Calculated properties

We ran r²SCAN on SrCu5Zn7 in Imm2 and found that its stiffness matrix element C44 is 14.7 GPa, its stiffness matrix element C55 is 2.7 GPa and its stiffness matrix element C66 is 7.2 GPa.

When Sr3Ir2Zn4 in C2/m is calculated with r²SCAN, the stiffness matrix element C44 is 24.7 GPa, the stiffness matrix element C55 is 17.7 GPa, the stiffness matrix element C66 is 23.0 GPa, the stiffness matrix element C15 is -2.7 GPa, the stiffness matrix element C25 is -12.8 GPa and the stiffness matrix element C35 is 0.9 GPa.

We ran r2SCAN+U on RbVF4 in Cmmm and found that its stiffness matrix element C11 is 110 GPa, its stiffness matrix element C12 is 79.1 GPa, its stiffness matrix element C13 is 17.3 GPa, its stiffness matrix element C22 is 111 GPa, its stiffness matrix element C23 is 16.2 GPa and its stiffness matrix element C33 is 83.9 GPa.

We ran r²SCAN on Pd2SnGe in Pmn2_1 and found that its stiffness matrix element C44 is 75.7 GPa, its stiffness matrix element C55 is 60.0 GPa and its stiffness matrix element C66 is 74.5 GPa.

When strontium peroxide (SrO2) in Pnma is calculated with r²SCAN (remark: elastically unstable), the stiffness matrix element C11 is 107 GPa, the stiffness matrix element C12 is 48.2 GPa, the stiffness matrix element C13 is 52.6 GPa, the stiffness matrix element C22 is 216 GPa, the stiffness matrix element C23 is 26.6 GPa and the stiffness matrix element C33 is 96.6 GPa.

We ran r²SCAN on Sc2Pd2Ga in C2/c and found that its stiffness matrix element C11 is 170 GPa, its stiffness matrix element C12 is 102 GPa, its stiffness matrix element C13 is 78.7 GPa, its stiffness matrix element C22 is 122 GPa, its stiffness matrix element C23 is 111 GPa and its stiffness matrix element C33 is 156 GPa.

We ran r2SCAN+U on BaEu2NiO5 in Immm and found that its stiffness matrix element C11 is 258 GPa, its stiffness matrix element C12 is 61.5 GPa, its stiffness matrix element C13 is 96.9 GPa, its stiffness matrix element C22 is 247 GPa, its stiffness matrix element C23 is 69.0 GPa and its stiffness matrix element C33 is 239 GPa.

When cobalt phosphosulfide (CoPS) in P2_13 is calculated with r²SCAN, the stiffness matrix element C11 is 396 GPa, the stiffness matrix element C12 is 40.3 GPa and the stiffness matrix element C44 is 118 GPa.

When BaMg2Sb2 in I4/mmm is calculated with r2SCAN+rVV10, the stiffness matrix element C11 is 85.1 GPa, the stiffness matrix element C12 is 12.6 GPa, the stiffness matrix element C13 is 21.0 GPa, the stiffness matrix element C33 is 64.4 GPa, the stiffness matrix element C44 is 11.1 GPa and the stiffness matrix element C66 is 21.8 GPa.

When Ca3AgAu2 in Cmmm is calculated with r²SCAN, the stiffness matrix element C11 is 76.8 GPa, the stiffness matrix element C12 is 34.7 GPa, the stiffness matrix element C13 is 38.1 GPa, the stiffness matrix element C22 is 76.2 GPa, the stiffness matrix element C23 is 37.6 GPa and the stiffness matrix element C33 is 75.3 GPa.

We ran r²SCAN on Ti2Co4Ga3 in P-3m1 and found that its stiffness matrix element C11 is 284 GPa, its stiffness matrix element C12 is 104 GPa, its stiffness matrix element C13 is 73.4 GPa, its stiffness matrix element C33 is 339 GPa, its stiffness matrix element C44 is 45.8 GPa and its stiffness matrix element C14 is 33.7 GPa.

We ran r²SCAN on Ti4SnC2Sb in P-6m2 and found that its stiffness matrix element C11 is 239 GPa, its stiffness matrix element C12 is 116 GPa, its stiffness matrix element C13 is 83.3 GPa, its stiffness matrix element C33 is 267 GPa and its stiffness matrix element C44 is 99.0 GPa.

When Ca2AuGa5 in Cmcm is calculated with r²SCAN, the stiffness matrix element C44 is 33.0 GPa, the stiffness matrix element C55 is 40.2 GPa and the stiffness matrix element C66 is 30.8 GPa.

When BaIr12B6 in R-3m is calculated with r²SCAN, the stiffness matrix element C11 is 388 GPa, the stiffness matrix element C12 is 242 GPa, the stiffness matrix element C13 is 193 GPa, the stiffness matrix element C33 is 440 GPa, the stiffness matrix element C44 is 119 GPa and the stiffness matrix element C14 is -18.4 GPa.

When Cr3N in C222_1 is calculated with r²SCAN, the stiffness matrix element C11 is 236 GPa, the stiffness matrix element C12 is 35.9 GPa, the stiffness matrix element C13 is 99.3 GPa, the stiffness matrix element C22 is 335 GPa, the stiffness matrix element C23 is 15.2 GPa and the stiffness matrix element C33 is 249 GPa.

When V3Ni2Rh3 in Immm is calculated with r²SCAN, the stiffness matrix element C44 is 152 GPa, the stiffness matrix element C55 is 127 GPa and the stiffness matrix element C66 is 118 GPa.